Crystal; Symmetry; Functional; Result; observed
Ag2Se; R32; GGA-PBE; "ρ_calc 4.45 g/cm³; energy above the convex hull of competing phases 97 meV per atom; cohesive energy E_c 2.55 eV per atom"; Ag2Se (P212121): density = 8 g/cm³, cohesive energy = 2.91 eV per atom (heats of formation)
orthorhombic sodium tungsten oxide (Na₂WO₄); Fddd, No. 70; r²SCAN; formation enthalpy -2.29 eV per atom; Na2WO4 (cubic, Fd-3m): formation enthalpy = -1547 kJ/mol (298 K)
Lu3Hf4Nb3O20; P-1; r2SCANh; "calculated minimum direct energy gap 4.99 eV; ρ_calc 8.85 g/cm³; energy above the convex hull of competing phases 20 meV per atom"; -
cubic K₃Sb; Fm-3m, No. 225; HSE; calculated E_g 1.36 eV; band gap = 1.4 eV (cubic, p-type photocathode)
monoclinic magnesium beryllium hydride (MgBe₂H₆); C2/m, No. 12; HSE; net spin moment 0.00 Bohr magnetons per atom; -
trigonal potassium copper iron oxide (KCuFe₂O₄); P-3m1, No. 164; r2SCAN+U; formation enthalpy -1.47 eV per atom; -
rhombohedral calcium carbide (CaC₃); R-3m, No. 166; r2SCAN+rVV10; "ρ_calc 2.08 g/cm³; energy above the convex hull of competing phases 52 meV per atom; cohesive energy E_c 6.40 eV per atom; total density of states (TDOS) at E_F 0.33 per eV per atom"; -
orthorhombic strontium magnesium phosphide (Sr₂MgP₂); Ibam, No. 72; LAK; energy above the convex hull of competing phases 18 meV per atom; -